First-principles data

Compound; Space group; Theory; Calculated band gap [eV]
magnesium cadmium zinc telluride (Mg2Cd3ZnTe6); P-4m2; HSE06; 2.1